[HSE06 on r²SCAN geometries] amorphous InGaZnO4 of low density (5.53 g/cm³), O atom (bonded to 2 In, 1 Ga and 1 Zn; 3.25 Å from the defect) at an O vacancy (charge 0; the missing O was bonded to 2 In and 1 Ga; nearest metals Ga at 1.2 Å, In at 1.8 Å, In at 2.6 Å, Ga at 3.3 Å and Zn at 3.6 Å) (remark: such values missed their lab check; a learned potential made the glass): quadrupole coupling C_Q of ¹⁷O = -2.98 MHz
[HSE06-D3(BJ)//r²SCAN+rVV10] α-cristobalite SiO2(101) at a single-silanol coverage of 4.9 groups/nm², etch step (*O)SiF3 + CH2F2(g) → *OCH2F + SiF4(g) (CH2F2 breaking the last Si-O back bond; once the site has reacted with 2 HF), periodic slab with a lateral area of 1.63 nm²: lowest unoccupied level of the slab (after the step, with any gaseous product gone, relative to vacuum) = -1.31 eV
[RPBE ΔSCF on r²SCAN+rVV10 geometries] Ru(0001) (clean surface), O atom (in C4CrO4; bonded to C; one of 2 alike) of reacted Cr(CO)6 (split into C4CrO4 (on Ru) and 2 × CO (on Ru)), surface coverage 0.99 nm⁻² (remark: its lab check passed, but had no case like this; other products may be lower; a charge-transfer final state, so the main line may lie higher): core-level O 1s binding energy (from the Fermi level, calibrated to one measured line) = 531.75 eV
[r²SCAN+rVV10] Gd-doped, O-deficient tetragonal Hf0.5Zr0.5O2 (P42/nmc) with Gd on 12.5% of cation sites and compensating vacancies on 3.12% of O sites, epitaxial constraint: polar phase (111), biaxial strain -2%, orientation of lowest energy for this phase, 1 SQS, Hf14Zr14Gd4O62 (remark: the tetragonal cell is distorted, and is tetragonal only on average; nearer to cubic than to tetragonal): mean Born effective charge of Gd = 4.07 e, mean Born effective charge of Hf = 5.25 e, mean Born effective charge of Zr = 5.35 e, mean Born effective charge of O = -2.66 e
[r2SCAN] Ca and Hf co-doped wurtzite AlN (12.5% and 12.5% of cation sites, respectively), zero stress, one Al36Ca6Hf6N48 special quasirandom structure (SQS), single-domain (remark: not checked against measurements): elastic constant C11 = 300 GPa, elastic constant C12 = 136 GPa, elastic constant C13 = 115 GPa, elastic constant C33 = 244 GPa, elastic constant C44 = 94 GPa
[rev-vdW-DF2] CH3N(C)CH2CH2NC(ads) → CH3N(C)CH2CHNC(ads) + H(ads) on CoAl(110) with mixed Al/Co termination (remark: this method missed its lab check): activation barrier from the adsorbed reactant = 1.34 eV
[LAK] Al_Hf in the Ru(0001)/a-HfO2/Ru(0001) stack, 7-fold O-coordinated site in a-HfO2, 8.5 Å from the electrode's outermost plane at interface 1, 10.5×10¹³ cm⁻² (remark: one site in one model; the defect moves or rebonds away from this site; includes a wider rearrangement of the stack; far spins add noise; not checked against measurements): formation energy at the electrode's Fermi level (against fcc Al and hcp Hf) = 2.01 eV
[ωB97M-V//r²SCAN+rVV10] adsorption system of HfCl4 on hydroxylated HfO2(001) (monoclinic phase), 7.6 bridging OH nm^-2, coverage 0.95 × 10¹⁴ cm⁻², molecular state (remark: not checked against measurements; partly dissociated, with a bond stretched by over 18%): adsorption energy (negative if bound) = -3.08 eV
[HSE06 on r²SCAN geometries] amorphous In-Ga-Zn oxide (In:Ga:Zn = 2:1:2), O atom (bonded to 2 In and 2 Zn; 2.78 Å from the defect) at an O vacancy (charge 0; the missing O was bonded to 1 In and 3 Zn; nearest metals Zn at 1.5 Å, Zn at 1.6 Å, In at 2.0 Å, Zn at 3.1 Å and Ga at 3.6 Å) (remark: such values missed their lab check; a learned potential made the glass): quadrupole coupling C_Q of ¹⁷O = -3.15 MHz
[HSE06 on r²SCAN geometries] amorphous phase of In-Ga-Zn-O with 2:3:1 cation stoichiometry, O atom (neighbours Ga at 1.84 Å (which has 4 O), Zn at 1.92 Å (4 O), Zn at 1.98 Å (4 O); 2.78 Å from the defect) at interstitial H (charge -1; as H on metal; nearest metals Zn at 1.6 Å, Ga at 2.6 Å, Ga at 2.7 Å, Ga at 3.1 Å and Ga at 3.1 Å) (remark: such values missed their lab check; a learned potential made the glass; usually not the lowest form at this charge): quadrupole coupling C_Q of ¹⁷O = 5.17 MHz, field-gradient asymmetry η = 0.15
[r2SCAN] amorphous phase of In-Ga-Zn-O with 1:2:1 cation stoichiometry, O atom (bonded to 2 In and 2 Ga; 2.45 Å from the defect) at an O vacancy holding one H (charge +1; as H on metal; the missing O was bonded to 1 In and 2 Ga; nearest metals Ga at 1.8 Å, In at 1.9 Å, Ga at 2.2 Å, Ga at 3.6 Å and Ga at 3.7 Å) (remark: not checked against measurements; a learned potential made the glass; includes a lasting rearrangement of the glass; without the cell's charged background, about 0.2 eV higher per unit of positive charge; with the core hole its sign may differ): initial-state O 1s binding-energy shift (relative to its element's mean in the defect-free film) = -0.07 eV, initial-state O 1s binding-energy shift (relative to the same atom without the defect) = 0.06 eV
[PW6B95-D3(BJ)//ωB97X-D3(BJ)] reactant complex of the gas-phase ligand exchange Rh(cod)Cp + AlH3 → RhH(cod) + AlH2Cp, singlet; cod: 1,5-cyclooctadiene (remark: not checked against measurements): enthalpy at 298 K relative to the separated reactants = -61.9 kJ/mol
[r2SCAN] amorphous phase of In-Ga-Zn-O with 2:1:1 cation stoichiometry, In atom (bonded to 6 O; 3.91 Å from the defect) at interstitial H (charge -1; as H on metal; nearest metals In at 1.8 Å, In at 1.9 Å, Ga at 2.8 Å, In at 3.4 Å and Ga at 3.5 Å) (remark: such values missed their lab check, which had only other elements; a learned potential made the glass; usually not the lowest form at this charge): quadrupole coupling C_Q of ¹¹⁵In = 124 MHz, field-gradient asymmetry η = 0.65
[DD-PBE0 on HSE06 geometries] β-Si3N4, carbon–phosphorus defect pair (CN–PSi), charge -1, spin 1/2, on the N site with 3 Si at a mean 1.74 Å, about Cs symmetry, nucleus: Si with 4 N at 1.68 to 1.74 Å, 3.0 Å from the atom with the most spin, mean of 2 alike (remark: this charge is never the stable one; the isotropic part lacks core polarization): isotropic ²⁹Si hyperfine coupling a = -89.8 MHz, axial ²⁹Si hyperfine coupling b (A∥ = a + 2b) = -6.40 MHz
[r²SCAN-D4//ωB97X-D3(BJ)] the gas-phase dissociative electron attachment e⁻ + AlHBr2 → AlBr2⁻ + H (remark: not checked against measurements): thermochemical threshold energy at 0 K = 1.07 eV
[r2SCAN] amorphous phase of In-Ga-Zn-O with 1:3:2 cation stoichiometry, Zn atom (bonded to 3 O; to 5 O without the defect; 2.42 Å from the defect) at interstitial H (charge -1; as H on metal; nearest metals Ga at 1.6 Å, Ga at 2.4 Å, Zn at 2.4 Å, Ga at 2.8 Å and Zn at 2.9 Å) (remark: not checked against measurements; a learned potential made the glass; usually not the lowest form at this charge; includes a lasting rearrangement of the glass; without the cell's charged background, about 0.2 eV higher per unit of positive charge; with the core hole its sign may differ): initial-state Zn 1s binding-energy shift (relative to its element's mean in the defect-free film) = 0.75 eV, initial-state Zn 1s binding-energy shift (relative to the same atom without the defect) = 0.91 eV
[PBE0-D3(BJ) on r²SCAN+rVV10 geometries] vitreous Ta2O5, reaction Ta-O + H2O → Ta-OH + H-O of one molecule with one Ta-O bond, one representative bond, d(Ta–O) = 2.07 Å, forming ∠Ta–O–Ta = 106° and 106°, attacked Ta bound to 6 O, leaving O to 3 Ta (remark: a learned potential made the glass): theoretical gap of the cell at Γ (before the molecule comes) = 5.48 eV, theoretical gap of the cell at Γ (with the molecule beside it, before it reacts) = 5.49 eV
[r2SCAN] Ca and Ge co-doped wurtzite AlN (12.5% and 12.5% of cation sites, respectively), fully relaxed, single Al36Ca6Ge6N48 SQS (remark: the same calculation in HSE06 missed its lab check): theoretical band gap (counting any defect levels) = 2.20 eV
[r²SCAN+rVV10] polar orthorhombic (Pca21) HfO2 with Bi on 6.25% of the cation sites and compensating vacancies on 1.56% of the O sites, stress-free, one quasi-random Hf30Bi2O63 cell, uniform polarization reversal with the polar and spacer layers swapping roles (remark: this method missed its lab check; real films switch at far lower fields): intrinsic coercive field from the path's steepest slope (forward) = 14.4 MV/cm, intrinsic coercive field from the path's steepest slope (backward) = 11.4 MV/cm
[HISS] Ga on As's site near the interface of pseudomorphic Al0.25Ga0.75As on GaAs(001), 4.9 Å into Al0.25Ga0.75As from interface no. 1, site having 1 Al and 3 Ga atoms as bonding partners (remark: one site in one model; shallow levels aren't counted): stable charge with the Fermi level at the VBM of GaAs = 1 e, stable charge with the Fermi level at the CBM of GaAs = -2 e
[r²SCAN+rVV10] B2H6 on hydroxylated α-Al2O3(0001) with 15.3 bridging OH per nm², coverage 0.73 × 10¹⁴ cm⁻², molecular state: net Bader charge on the adsorbate = -0.02 e, vacuum level shift on adsorption = 0.14 eV
[rev-vdW-DF2//r²SCAN+rVV10] bare Mo(110) slab, reaction RuCp2 → C10H9Ru* + H* (by C-H scission; RuCp2 = bis(cyclopentadienyl)ruthenium), lateral cell area: 1.12 nm² (remark: r2SCAN+rVV10 missed its lab check on barriers; crowded by its periodic images; the adsorbed molecule has a nearly broken bond): activation barrier (from the adsorbed state) = 0.61 eV
[r2SCAN] amorphous indium zinc oxide with an atomic In:Zn ratio of 2:1, In atom (bonded to 6 O; 3.88 Å from the defect) at an O vacancy holding two H (charge +2; as one H on metal and a hydroxyl; the missing O was bonded to 2 In and 2 Zn; nearest metals In at 2.0 Å, Zn at 2.1 Å, In at 2.7 Å, Zn at 3.3 Å and Zn at 3.4 Å) (remark: such values missed their lab check, which had only other elements; a learned potential made the glass): quadrupole coupling C_Q of ¹¹⁵In = 286 MHz, field-gradient asymmetry η = 0.59
[ωB97M-V//ωB97X-D3(BJ)] gaseous MoO2Br2, name: dibromodioxomolybdenum (remark: not checked against measurements; unsure, as CCSD(T) disagrees): anion vertical detachment energy = 3.35 eV